crystal & symmetry & case & method & remark & result \\
\hline
hexagonal BaCa3Pd & No. 194 & - & optB88-vdW & doubtful & density of states N(E) averaged over approximately EF ± 0.2 eV 0.775 states/eV per atom \\
trigonal RuIr2Si2 & No. 164 & - & WC & - & density of states N(E) averaged over approximately EF ± 0.2 eV 0.546 states/eV per atom \\
orthorhombic WV2IrO8 & No. 44 & (0 1 0) facet, 9.9 Å film & PBEsol & - & density of states N(E) averaged over approximately EF ± 0.2 eV 0.369 states/eV per atom; spin polarization near EF 96.50 %; max. atomic spin moment ms 1.014 Bohr magnetons \\
orthorhombic IrRh2In3 & No. 65 & (0 1 0) facet, 6.6 Å film & r²SCAN & - & density of states N(E) averaged over approximately EF ± 0.2 eV 0.654 states/eV per atom \\
TaW3Mo4 & Immm & (010) surface, 4.5 Å film & HSE06 & - & density of states N(E) averaged over approximately EF ± 0.2 eV 0.726 states/eV per atom \\
tetragonal YHf2Rh3 & No. 123 & - & LDA & - & density of states N(E) averaged over approximately EF ± 0.2 eV 0.803 states/eV per atom \\
hexagonal WNi2 & No. 191 & (10-10) facet, 14.0 Å film & HSE06 & - & density of states N(E) averaged over approximately EF ± 0.2 eV 0.627 states/eV per atom \\
hexagonal RhAl3 & No. 194 & (11-20) facet, 4.3 Å film & r²SCAN & doubtful & density of states N(E) averaged over approximately EF ± 0.2 eV 0.323 states/eV per atom \\
monoclinic TiTa5 & No. 11 & (0 1 0) facet, 9.2 Å film & HSE06 & - & density of states N(E) averaged over approximately EF ± 0.2 eV 1.027 states/eV per atom \\
Ti3V & - & slab model of the (110) surface, about 11 Å thick & LDA & doubtful: the average over energy may be far from the value at the Fermi level itself, and can even change the other way & density of states N(E) averaged over approximately EF ± 0.2 eV 1.483 states/eV per atom \\
Hf3ZrS4Te4 & Pm & sheet, 2 layers & mBEEF & - & density of states N(E) averaged over approximately EF ± 0.2 eV 0.105 states/eV per atom \\
cubic LaAgZn2 & No. 225 & (1 1 0) facet, 12.1 Å film & PBEsol & - & density of states N(E) averaged over approximately EF ± 0.2 eV 0.642 states/eV per atom \\
hexagonal Sc3RuAl3Sn2 & No. 189 & - & r2SCAN+rVV10 & - & density of states N(E) averaged over approximately EF ± 0.2 eV 0.277 states/eV per atom \\
monoclinic CoCu2Al8 & No. 12 & (0 0 1) facet, 5.0 Å film & PBEsol & - & density of states N(E) averaged over approximately EF ± 0.2 eV 0.399 states/eV per atom \\
rhombohedral Ag7In6 & No. 166 & (10-11) facet, 14.4 Å film & r2SCAN+D4 & - & density of states N(E) averaged over approximately EF ± 0.2 eV 0.265 states/eV per atom \\
cubic HfNbMn2 & No. 225 & - & PBEsol+SOC & - & density of states N(E) averaged over approximately EF ± 0.2 eV 0.823 states/eV per atom; max. atomic spin moment ms 0.290 Bohr magnetons; magnitude of the largest atomic orbital magnetic moment 0.009 Bohr magnetons \\
tetragonal Ti5Pd & No. 123 & (1 1 0) facet, 4.1 Å film & r²SCAN & - & density of states N(E) averaged over approximately EF ± 0.2 eV 1.121 states/eV per atom \\
tetragonal YIrPtSi2 & No. 129 & - & HSE06 & - & density of states N(E) averaged over approximately EF ± 0.2 eV 0.252 states/eV per atom \\
tetragonal BaCo2N2 & No. 140 & (1 0 1) facet, 7.5 Å film & WC & - & density of states N(E) averaged over approximately EF ± 0.2 eV 0.504 states/eV per atom \\
Zr5Ga3 & - & slab model of the (101) surface, about 7 Å thick, with In for the outermost Ga & HSE06 & - & density of states N(E) averaged over approximately EF ± 0.2 eV 0.855 states/eV per atom \\
BaAg2GaGe & P4/nmm & (100) surface, 6.8 Å film & LDA & doubtful & density of states N(E) averaged over approximately EF ± 0.2 eV 0.643 states/eV per atom \\
HfGe & - & slab model of the (001) surface, about 10 Å thick, with Ni for the outermost Ge & PBEsol & - & density of states N(E) averaged over approximately EF ± 0.2 eV 0.769 states/eV per atom \\
monoclinic Fe3Pt4Ni2 & No. 12 & (1 0 0) facet, 15.7 Å film & r²SCAN & - & density of states N(E) averaged over approximately EF ± 0.2 eV 0.686 states/eV per atom; spin polarization near EF -57.07 % \\
tetragonal V2MoAu & No. 123 & (1 1 0) facet, 11.0 Å film & HISS & - & density of states N(E) averaged over approximately EF ± 0.2 eV 0.795 states/eV per atom \\